Simulation summary

When tetragonal (P42/nmc) Hf0.5Zr0.5O2 with Al on 6.25% of the cation sites and Ta on 6.25% of the cation sites (stress-free, one quasi-random Hf14Zr14Al2Ta2O64 cell) is calculated with r²SCAN+rVV10 (remark: this method missed its lab check; the tetragonal cell is distorted, and is tetragonal only on average), the energy difference from the polar Pca2_1 phase, E − E(Pca2_1) is 17.8 meV per formula unit.
We ran r²SCAN on r²SCAN+rVV10 geometries on a surface Hf atom (bonded to 6 O, and to Cl of the adsorbate; 1.5 Å below the adsorbate-free surface's top heavy atom) beside reacted HCl (split into Cl (on Hf) and H (on O)) on hydroxyl-covered monoclinic HfO2(-111) with OH densities of 2.3 nm⁻² (terminal) and 2.3 nm⁻² (bridging) (0.76 nm⁻² coverage) (remark: other products may be lower) and found that its ground-state Bader charge of Hf is 2.64 e and its Hf Bader charge (core-hole state, incl. hole charge) is 2.75 e.
When aluminum-doped germanium (Fd-3m) with a substitutional dopant concentration of 6.8×10²⁰ cm⁻³ (1.56 at.%) (periodic dopants in charge state q = 0, undoped lattice parameters from r2SCAN, w/o SOC, CB edge taken as Ec(L)) is calculated with TASK on r²SCAN geometries (remark: not checked against measurements), the energy shift on doping of the lowest component of the split conduction band minimum is 0.035 eV, the unfolded spectral weight of the lowest component of the split conduction band minimum is 74 %, the ΔE of the second-lowest split CBM level (doped minus undoped) is 0.273 eV and the unfolding weight of the second CBM sublevel in order of increasing energy is 16 %.
When a Zn atom (neighbours O at 1.94, 2.01, 2.06, 2.10 and 2.22 Å; nearest metal Zn at 2.79 Å; 2.58 Å from the defect) at interstitial H (charge +1; as a hydroxyl; nearest metals Ga at 2.5 Å, Zn at 2.6 Å, Ga at 2.8 Å, Ga at 3.4 Å and Zn at 3.5 Å) in amorphous gallium zinc oxide with an atomic Ga:Zn ratio of 5:1 is calculated with HSE06 ΔSCF on r²SCAN geometries (remark: not checked against measurements; a learned potential made the glass; includes a lasting rearrangement of the glass; without the cell's charged background, about 0.2 eV higher per unit of positive charge), the Zn 2p XPS binding energy shift vs. the mean over Zn atoms in the defect-free film is -0.21 eV.
When gas-phase bond cleavage of the SrS cation yielding Sr + S⁺ is calculated with ωB97M-V//ωB97X-D3(BJ) (remark: not checked against measurements), the dissociation energy at 0 K is 7.48 eV.
When a P-on-In substitution (P_In) in bixbyite indium sesquioxide (In position of site symmetry C2, defect charge +2, defect density 1E20/cm³, electron-phonon scattering not included) is calculated with r²SCAN + T-matrix and Boltzmann transport (remark: this method missed its lab check on dopants that give free carriers; the defect's scattering is probably a little low), the avg. phonon-defect scattering rate (ΔIFC only, f = 0.5 THz) is 0.33 ns⁻¹, the avg. phonon-defect scattering rate (ΔIFC only, f = 1 THz) is 5.9 ns⁻¹, the avg. phonon-defect scattering rate (ΔIFC only, f = 1.5 THz) is 42 ns⁻¹, the avg. phonon-defect scattering rate (ΔIFC only, f = 2 THz) is 180 ns⁻¹, the avg. phonon-defect scattering rate (ΔIFC only, f = 3 THz) is 180 ns⁻¹ and the avg. phonon-defect scattering rate (ΔIFC only, f = 4 THz) is 160 ns⁻¹.
When an O atom (of a hydroxyl; neighbours Ga at 1.84 Å (which has 4 O), Ga at 1.87 Å (5 O); H at 1.006 Å; 1.01 Å from the defect) at interstitial H (charge +1; as a hydroxyl; nearest metals Ga at 2.3 Å, Ga at 2.4 Å, Ga at 2.4 Å, Ga at 2.8 Å and Ga at 3.0 Å) in amorphous Ga2O3 is calculated with HSE06 on r²SCAN geometries (remark: such values missed their lab check; a learned potential made the glass), the oxygen-17 quadrupolar coupling C_Q is 6.61 MHz and the asymmetry ηQ of the quadrupole coupling tensor is 0.39.
We ran HSE06-D3(BJ)//r²SCAN+rVV10 on MoO2Cl2 adsorbed on a full inhibitor layer of 2,2,6,6-tetramethyl-3,5-heptanedione (enol) (bound by Hthd + OH* → C11H19O2* + H2O; 1.4 per nm²), less one molecule per cell, on amorphous SiO2 with 4.1 OH per nm² (1.45 nm² cell) (remark: not checked against measurements; one patch of a glass that a learned potential made; the slab has a lower form) and found that its molecular adsorption energy, E(surface + molecule) − E(surface) − E(molecule) is -1.00 eV.
We ran LAK on r²SCAN geometries on the 12 Ga atoms in amorphous gallium zinc oxide with an atomic Ga:Zn ratio of 1:5 (defect-free quenched configuration #1) (remark: such values missed their lab check; a learned potential made the glass) and found that its mean absolute ⁷¹Ga quadrupolar coupling constant C_Q over all sites is 17.1 MHz and its average magnitude of C_Q(⁷¹Ga) for the 11 Ga atoms bonded to 4 O is 17.8 MHz.
We ran RPBE + Boltzmann transport with electron-phonon scattering on L12 ScPd3 [Pm-3m] (remark: the same calculation in r2SCAN missed its lab check) and found that its phonon-limited electrical resistivity at 295 K is 12.5 μΩ·cm and its λ_mfp at 295 K, from ρλ/ρe-ph is 9.91 nm.
We ran transition-state theory on r²SCAN+rVV10 with PBEsol's prefactor on a single Cu adatom on Ti(0001) under 1.5% of biaxial tension (remark: not checked against measurements; only a scale, as the barrier is under 3 kT) and found that its surface-diffusion hop rate per path, lowest-barrier direction, 25 °C is 3.1e+11 s⁻¹, its surface-diffusion hop rate per path, lowest-barrier direction, 100 °C is 4.5e+11 s⁻¹, its surface-diffusion hop rate per path, lowest-barrier direction, 250 °C is 6.9e+11 s⁻¹ and its surface-diffusion hop rate per path, lowest-barrier direction, 400 °C is 8.8e+11 s⁻¹.
We ran transition-state theory on ωB97M(2)//PBE0-D3(BJ) on the gas-phase reaction La(iPr-fmd)3 + NH3 → La(NH2)(iPr-fmd)2 + HiPr-fmd (iPr-fmd: N,N'-diisopropylformamidinato) (remark: not checked against measurements; the saddle lies below the separated products; the barrier from the reactants' complex may be much higher) and found that its log10(k′/s⁻¹), with k′ the pseudo-first-order rate constant at 100 Pa co-reactant and 200 °C is -2.3, its log10(k′/s⁻¹), with k′ the pseudo-first-order rate constant at 100 Pa co-reactant and 300 °C is 0.1 and its log10(k′/s⁻¹), with k′ the pseudo-first-order rate constant at 100 Pa co-reactant and 400 °C is 1.6.